We ran rigid-ion Morse (force field) on Sn4SiGe3O16 (Immm) and found that its G_VRH is 132.2 GPa, its E_Hill is 337.2 GPa, its highest zone-center phonon frequency of the computed cell is 926.8 cm⁻¹ and its E_mix (ref. SnGeO4 and SnSiO4, both Cmmm) is 4.472 meV/atom.
We ran PET-OMat-S (machine-learned potential) on WSi3C4 (P-43m) and found that its E_f is 0.20 eV atom⁻¹.
When PtMo3Te2Se6 (Pm) is calculated with DFT (PBE), the density of states within about 0.4 eV of the Fermi energy is 0.318 states/eV per atom.
When the (110) surface of Sc2InN3 (I4/mmm) (4.6 Å film) is calculated with DFT (PBE), the mean NN distance is 2.173 angstrom, the separation of the film's two opposite outermost atomic planes is 2.401 angstrom and the shortest interatomic distance is 2.117 angstrom.
When GaH3 (Fd-3m) is calculated with PBE+D3, the bulk modulus K is 33 GPa.
When a neutral indium monovacancy (site 1 of 2) in AlGa3In2Sb6 (P3m1) (supercell of 36 atoms) is calculated with HSE06 hybrid DFT, the computed energy separation between the highest filled and lowest empty states is 0.000 eV.
When a sheet of ZrSn2S6 (C2/m) (2 layers) is calculated with r2SCAN+D3(BJ), the CBM depth below vacuum is 5.65 eV.
We ran DFT (PBE) on the (0001) facet of Sc2O3 (P-3m1) (11.1 Å thick film) (remark: doubtful: it includes the strain energy of another functional's geometry) and found that its surface energy γ is 0.39 J/m2.
When the (100) facet of Ru2LuSi2 (I4/mmm) (8.3 Å thick film) is calculated with DFT (PBE), the WF is 4.46 eV.
We ran DFT (PBE) on the (110) surface of rutile GeO2 (P42/mnm) (6.3 Å film) and found that its CBM depth below vacuum is 6.28 eV.
We ran PBE0 on Na4SeSO8 (F222) and found that its computed band gap is 6.67 eV.
When the (110) surface of Cs2NaScI6 (Fm-3m) (16.8 Å film) is calculated with DFT (PBEsol), the CBM depth below vacuum is 3.61 eV.
When WTiO5 (Pmn2_1) is calculated with DFT (PBE), the bulk modulus K is 126 GPa.
We ran HSE06@PBE on an atomically thin sheet of BiSbSe3 (R3m) (layer count 2) (remark: doubtful) and found that its CBM depth below vacuum is 4.80 eV.
We ran DFT-LDA on an atomically thin sheet of ordered W0.5Mo0.5S2 (Cm) (1 layer thick) (remark: doubtful) and found that its electron band mass is 0.44 m_e.
When the (100) surface of PtPdSi2 (Pmn21) (3.5 Å film) is calculated with DFT (PBEsol), the WF is 4.91 eV.